DFT (r2SCAN) gives FeAl2Se4 (I-4) a bulk modulus K of 42 GPa.
DFT (r2SCAN) predicts that V2Rh3Pt3 (Pm, no. 6) has a bulk modulus K of 259 GPa.
DFT (r2SCAN) gives SmRu2P2 (I4/mmm) a bulk modulus K of 153 GPa.
DFT (r2SCAN) predicts that Sr3Zn4Al2 (C2/m, no. 12) has a bulk modulus K of 39 GPa.